Calculated properties

Within PBEsol ΔSCF on HSE06 geometries, an O atom (bonded to 2 Al at 1.79 to 1.89 Å and 1 Zn at 1.90 Å; 2.9 Å from the defect's centre; 0.1 Å into the amorphous InGaZn4O7 from the interface) at C on O's site with added H (charge +3; 1.8 Å into the amorphous InGaZn4O7 from the interface) in a stack of all-amorphous Al<sub>2</sub>O<sub>3</sub>-on-InGaZn<sub>4</sub>O<sub>7</sub> stack (remark: atoms' shifts narrowly missed their lab check; one small model of the interface; includes a wider rearrangement of the stack; a lower structure may be missing) is found to have an O 1s core-level shift relative to the same atom in the defect-free structure of 0.18 eV, an O 1s chemical shift due to initial-state effects, relative to the same atom in the defect-free system of 0.42 eV and a final-state term of ΔE<sub>B</sub>(O 1s) relative to the same atom in the defect-free model of -0.24 eV.

O-adsorbed Ru(0001) (θ = 5.3 O/nm², initially adsorbate-free surface) (0.76 nm² supercell) was studied in r2SCAN+rVV10, where its mean net atomic charge (Bader) before modification, surface Ru that gains 1 added O neighbors equals -0.06 e, its mean net atomic charge (Bader) after modification, surface Ru with 1 added O neighbours equals 0.26 e, its mean interatomic distance, prior to modification, along the Ru–Ru back bonds that stay intact, for surface Ru binding 1 added O equals 2.656 Å and its mean bond distance from surface Ru carrying 1 added O to its back-bonded Ru neighbours, intact bonds, after modification equals 2.668 Å.